Simulation summary

Formula  Case  Theory  Density of states within about 0.4 eV of the Fermi level [states/eV per atom]  Energy relative to the unstrained cell [meV/atom]  Mean in-plane stress, positive in tension [GPa]
T′-type La₃Ni₂O₆  (001) biaxial strain, ε_∥ = +2.4%, ε_⊥ = 0  DFT (r2SCAN)  0.249  17.87  8.594